DFT results

At the DFT-PBEsol level, CuAu-I ordered InGaAs2 (space group P-4m2) (uniaxial strain ∥ [001]: +3%, transverse dimensions constant) shows a strain energy per atom of 6.258 meV atom⁻¹ and a uniaxial stress (tension positive) of 2.688 GPa.
At the SOGGA11 level, Sc2ZnO4 (space group R3m) (at 8 GPa) shows a cell volume per atom of 12.0 Å3/atom.
According to BEEF-vdW, TaCu2 (space group I4/mmm) has a DOS within ~0.2 eV of E_F of 0.807 states/eV per atom, an avg. Fermi velocity v_F of 5.312 10⁵ m/s, an unscreened plasma energy averaged over polarisation directions of 6.889 eV, an ab-plane unscreened plasma frequency of 7.361 eV, an intraband plasma frequency ω_p (E ∥ c) of 5.830 eV and a direction-averaged ρλ of 5.979 10⁻¹⁶ Ω m².
According to rev-vdW-DF2, Sn3PbS8 (space group R-3) (remark: doubtful: the gap is so narrow that the bands may be inverted) has an average electron effective mass of 0.62 m_e.
According to r2SCAN+rVV10, MnFe3 (space group Pm-3m) has a cell volume per atom of 12.7 Å3/atom.
According to PET-OMat-S (machine-learned potential), Zn3Al (space group I4/mmm) (remark: without LO-TO splitting) has a highest optical phonon frequency at Γ of 215 cm-1.
According to DFT-PBEsol, CaLa2CuAl3Ge2 (space group Amm2) has a bulk modulus K of 71 GPa.
At the DFT-PBEsol level, LaPtAs (space group I41md) (remark: without LO-TO splitting) shows a highest optical phonon frequency at Γ of 239 cm-1.